Task: estimate the r²SCAN and r²SCAN+rVV10 result for La3CuSiSe7 (space group P63).
Answer: static dielectric constant 15

Task: estimate the r2SCAN result for Zn5TeSe4 (space group I-4m2).
Answer: static dielectric constant 10

Task: estimate the r2SCAN result for hexagonal Ba7Cl2F12 (space group P-6).
Answer: static dielectric constant 10

Q: What does r²SCAN and r²SCAN+rVV10 give for trigonal ScAgP2S6 (space group P-31c)?
A: The static dielectric constant is 10.